r2SCAN predicts that an In atom (bonded to 5 O; 3.01 Å from the defect) at interstitial H (charge -1; as a hydroxyl; nearest metals Ga at 2.4 Å, In at 2.5 Å, Zn at 2.7 Å, In at 2.9 Å and In at 3.0 Å) in a-InGaZnO4 (low density, 4.75 g/cc) (remark: such values missed their lab check, which had only other elements; a learned potential made the glass; metals trap two of the electrons, and in HSE06 such forms are almost never as stable as charge +1) has a ¹¹⁵In quadrupole coupling C_Q (eQV_zz/h) of 302 MHz and a quadrupole asymmetry parameter η of 0.82. r2SCAN predicts that an In atom (bonded to 6 O; 3.41 Å from the defect) at interstitial H (charge -1; as a hydroxyl; nearest metals Ga at 2.4 Å, In at 2.8 Å, In at 3.0 Å, In at 3.1 Å and In at 3.1 Å) in amorphous In-Ga-Zn oxide (In:Ga:Zn = 10:1:1) (remark: such values missed their lab check, which had only other elements; a learned potential made the glass; metals trap two of the electrons, and in HSE06 such forms are almost never as stable as charge +1; includes a lasting rearrangement of the glass) has a ¹¹⁵In quadrupole coupling C_Q (eQV_zz/h) of -141 MHz and a quadrupole asymmetry parameter η of 0.60.